When Ag2CdSnTe4 (Pc) (temperature: 300) is calculated with Boltzmann equation in PET-MAD, on a structure that the potential relaxed and DFT didn't, the mean lattice thermal conductivity at 300 K by the Boltzmann equation in a learned potential is 1.09 W/(m K), the lattice thermal conductivity in its best direction at 300 K by the Boltzmann equation in a learned potential is 1.13 W/(m K), the lattice thermal conductivity in its worst direction at 300 K by the Boltzmann equation in a learned potential is 1.05 W/(m K), the ratio of the best direction's lattice thermal conductivity to the worst's at 300 K by the Boltzmann equation in a learned potential is 1.07, the mean lattice thermal conductivity with one isotope of each element at 300 K by the Boltzmann equation in a learned potential is 1.09 W/(m K) and the mean width of the phonons, as a share of their frequency, at 300 K by the Boltzmann equation in a learned potential is 5.77 %.
We ran Boltzmann equation in PET-MAD, on a structure that the potential relaxed and DFT didn't on CoIn₃O₆ (R3̄, rhombohedral) (temperature: 300) and found that its mean lattice thermal conductivity at 300 K by the Boltzmann equation in a learned potential is 14.76 W/(m K), its lattice thermal conductivity in its best direction at 300 K by the Boltzmann equation in a learned potential is 15.99 W/(m K), its lattice thermal conductivity in its worst direction at 300 K by the Boltzmann equation in a learned potential is 12.29 W/(m K), its ratio of the best direction's lattice thermal conductivity to the worst's at 300 K by the Boltzmann equation in a learned potential is 1.30, its mean lattice thermal conductivity with one isotope of each element at 300 K by the Boltzmann equation in a learned potential is 14.77 W/(m K) and its mean width of the phonons, as a share of their frequency, at 300 K by the Boltzmann equation in a learned potential is 1.13 %.